Crystal  Symmetry  System  Functional  Result
GaAlPAs  P3m1, #156  -1.5% (0001) biaxial strain  hybrid DFT (HSE06)  computed direct band gap 2.180 eV; harmonic mean of the directional hole effective masses 0.246 m₀
C8H26Al2N4  P-1  -  rSCAN  computed direct band gap 4.178 eV
Zr$_2$Pd$_2$InBi  I$\bar{4}$2d, #122  -  DD-r2SCANH  computed direct band gap 0.636 eV
CH$_8$N$_4$O$_4$S  P$\bar{1}$, #2  pressure: 2 GPa  DD-r2SCANH  computed direct band gap 9.349 eV